Calculated properties

Crystal, Symmetry, System, Method, Remark, Result
NH₂/NH-terminated β-Si₃N₄(0001) with 6.0 NH₂ nm⁻² and 6.0 NH nm⁻², -, "surface N atom (bonded to H and Si, and to Zr of the adsorbate; accepting an H bond from N; 0.1 Å above the adsorbate-free surface's top heavy atom) beside the adsorbed product of the step N-Zr(NEtMe)3* + NH3 → N-Zr(NH2)(NEtMe)2* + HNEtMe (earlier: Zr(NEtMe)4 binds at N-H and loses NEtMe as HNEtMe), adsorbed at a surface density of 0.67 × 10¹⁴ per cm²", r2SCAN on r2SCAN+rVV10 geometries, the product may have lower forms, "net Bader charge of the nitrogen atom in the ground state -1.81 e; final-state Bader charge of N, including the core-hole charge -1.48 e"
ScAl₇N₈, "Cm, no. 8", "vanadium at the aluminum position, ordered compound, not a random alloy, Wyckoff site 2a, 4 × N at d_avg = 1.91 Å", r2SCAN with HSE06 band edges, less sure for a partly filled d or f shell; a charge may not be stable; the host's gap may be too narrow; this method missed its lab check, (−/2−) level relative to the valence band maximum 5.15 eV; (−/2−) level's depth below the conduction band minimum 0.20 eV
adsorbed atomic H on Si-terminated Mo₃Si(110) precovered with CH₃ at 7.4 × 10¹⁴ cm⁻², -, slab area 1.35 × 10⁻¹⁴ cm² per cell, RPBE//rev-vdW-DF2, the same calculation in rev-vdW-DF2 missed its lab check on clean surfaces; the layer rearranges into a lower form than its reference, formation energy w.r.t. H₂ gas -0.08 eV; weakening of adsorption relative to the clean surface (positive if weaker) -0.15 eV
amorphous InGaZnO_x (In/Ga/Zn molar ratio 1/2/1), -, "O atom (bonded to 2 Ga and 1 Zn; 3.73 Å from the defect) at interstitial H (charge -1; as a hydroxyl; nearest metals Ga at 2.4 Å, Ga at 2.4 Å, In at 2.8 Å, Ga at 2.9 Å and Ga at 3.0 Å)", DFT (r2SCAN), "such values missed their lab check; a learned potential made the glass; it may ionize in a larger cell; metals trap two of the electrons, and in HSE06 such forms are almost never as stable as charge +1; includes a lasting rearrangement of the glass", ¹⁷O quadrupolar coupling constant C_Q 5.26 MHz; asymmetry parameter of the nuclear quadrupole interaction 0.13
alpha-Al₂O₃, "R-3c, no. 167", "chromium at the aluminum position, charge +2, spin 1/2, about C1 symmetry, nucleus: Cr with 6 O at 1.68 to 1.98 Å, part of the defect and with the most spin", hybrid DFT (HSE06), not checked against measurements, chromium-53 nuclear quadrupole coupling constant (NQCC) -29.7 MHz; nuclear quadrupole coupling asymmetry η 0.17
Bi at the Σ7 (321)[-111] symmetric tilt grain boundary in bcc Mo, -, "substituting for Mo 2.0 Å from the boundary plane, one solute atom per 0.93 nm²", DFT (r2SCAN), this method missed its lab check, "ΔE_seg (bulk Mo substitutional reference, negative = exothermic segregation) -0.79 eV"
amorphous In₂O₃ with one O atom replaced by F, -, "at an O site with original In–O bond lengths of 2.12, 2.15, 2.17 and 2.47 Å", HISS, a learned potential made the glass; not checked against measurements; one site in one model; includes a lasting rearrangement of the glass, "Fermi level, counted upwards from the conduction band minimum, at which the ion takes two electrons and parts into a neutral O vacancy and a distant ion (charge +1) 0.52 eV"
gas-phase dissociative electron attachment e⁻ + TiCl3(hmds) → TiCl2(hmds)⁻ + Cl, -, hmds: bis(trimethylsilyl)amido, ωB97M-V//ωB97X-D3(BJ), not checked against measurements; far from the other functionals, thermochemical threshold at 0 K 2.19 eV